Computed values

[LAK on r²SCAN geometries] glassy Ga2O3, O atom (bonded to 3 Ga at 1.83 to 2.02 Å), quenched sample no. 6, free of defects (remark: such values missed their lab check; a learned potential made the glass): quadrupole coupling C_Q of ¹⁷O = 5.25 MHz
[HSE06 on r²SCAN geometries] amorphous In-Ga-Zn oxide (In:Ga:Zn = 5:1:3), In atom (neighbours O at 2.01, 2.09, 2.13, 2.14 and 2.32 Å; nearest metal In at 3.13 Å; 2.61 Å from the defect) at interstitial H (charge +1; as a hydroxyl; nearest metals Zn at 2.6 Å, In at 2.6 Å, In at 2.7 Å, In at 2.7 Å and In at 2.8 Å) (remark: such values missed their lab check, which had only other elements; a learned potential made the glass): quadrupole coupling C_Q of ¹¹⁵In = 255 MHz, field-gradient asymmetry η = 0.89
[r²SCAN+rVV10] Ru(0001) with 0.25 ML of O in hcp hollows, (2×2), band of the bend of CH bonded to two C and Ru (mixed with the C-C stretch of CH bonded to two C and Ru; the 4th highest in wavenumber of 7 such; 6 modes per cell) at the reacting site after the step RuCp2 → Ru(C5H5)* + C5H5*, slab model with a cell area of 1.0 nm² (remark: the product may have lower forms): share of the named motion in the band = 70 %
[RPBE] threefold-coordinated Si atom bonded to two Si and one O, close to the Al2O3/Si(001) interface, 0.6 Å into the Si from interface 2, the lower (001) face of Si against Al2O3, total charge 0, reaction: Si• + H2 → Si-H + H (remark: one path at one site in one model; the same calculation in HSE06 missed its lab check): reaction energy from separated reactants to separated products = 1.30 eV
[r²SCAN+rVV10] wurtzite-structure ZnO with 8.33% cation-site occupancy by aluminum and 4.17% charge-compensating metal-site vacancies, zero pressure, single Zn42Al4O48 SQS realization, uniform (no nucleation or domain walls) switching through the layered hexagonal structure (remark: not checked against measurements): switching barrier = 82.5 meV per formula unit, energy of the reversed state relative to the start, with the dopants left in place = 0.1 meV per formula unit
[optB88-vdW//rev-vdW-DF2] the reaction CH3CHCH* → CH3CCH* + H* on Al-terminated NiAl(100) (remark: the same calculation in rev-vdW-DF2 missed its lab check): activation barrier from the adsorbed reactant = 0.39 eV
[harmonic transition-state theory on RPBE//rev-vdW-DF2] the reaction HCOOH* → HCO* + OH* on Mo(321) precovered with 9.0 CO per nm², 1.11 nm² cell (remark: the surface itself rearranges; the layer has a lower arrangement that the search missed; the barrier may be too high, as the path starts above the reactants' lowest state; the layer rearranges into a higher form than its reference, and a lower one may exist; the search may have missed a lower arrangement of the layer): log10 of the forward rate constant in s⁻¹ (200 °C) = 9.6, log10 of the forward rate constant in s⁻¹ (300 °C) = 10.1, log10 of the forward rate constant in s⁻¹ (400 °C) = 10.4
[PBEsol ΔSCF on HSE06 geometries] Si3N4 on polar-face GaN, N atom (bonded to 2 Si at 1.68 to 1.72 Å and 1 Ga at 1.91 Å; 2.7 Å from the defect's centre; 1.1 Å into the amorphous Si3N4 from the interface at the Ga face (0001) of GaN) at an N dangling bond (backed by two Si and one Ga) (charge -1; 1.2 Å into the amorphous Si3N4 from the interface at the Ga face (0001) of GaN) in a stack (remark: atoms' shifts narrowly missed their lab check; one small model of the interface; includes this model's interface dipole): core-level N 1s binding-energy shift (relative to the mean line inside the GaN without the defect) = -1.10 eV, initial-state part of the N 1s shift (relative to the mean line inside the GaN without the defect) = -1.72 eV, final-state (screening) part of the N 1s shift (relative to the mean line inside the GaN without the defect) = 0.62 eV